DFT results

amorphous HfO2, OH-terminated at 6.7 per nm², one impact of a neutral 25 eV Ar atom, perpendicular impact, aimed 1.81 Å laterally from a H atom 0.8 Å beneath the top and 1.95 Å from an O atom 1.2 Å beneath the top, 0 K slab, at the instant of greatest force on the projectile by r2SCAN (remark: not checked against measurements; one trajectory, not a mean; a learned potential made the glass) -> potential energy (relative to the slab at rest and the projectile far away) 13.31 eV